Simulation summary

formula & system & method & remark & CN_eff(O) & mean bond length of oxygen atoms [angstrom] \\
\hline
tetragonal (P42/nmc) ZrO2 with La on 12.5% of the cation sites, Ce on 6.25% of the cation sites and compensating vacancies on 3.12% of the O sites & stress-free, one quasi-random Zr26La4Ce2O62 cell & r2SCAN+rVV10 & the tetragonal cell is distorted, and is tetragonal only on average & 3.3 & 2.180 \\
Sc,Ta-codoped polar orthorhombic ZrO2 (Pca2₁) with 6.25% Sc and 6.25% Ta on the cation sites & relaxed lattice parameters and positions (zero stress), one Zr28Sc2Ta2O64 SQS, no configurational averaging & r2SCAN+rVV10 & - & 3.4 & 2.135 \\
polar orthorhombic Hf0.5Zr0.5O2 (space group 29) with cation-site Y at 6.25% and compensating O vacancies on 1.56% of the O sublattice & epitaxially strained to the (001) plane of the polar phase at 0% biaxial strain, in its own lowest-energy orientation, single Hf15Zr15Y2O63 SQS & r2SCAN+rVV10 & - & 3.4 & 2.140 \\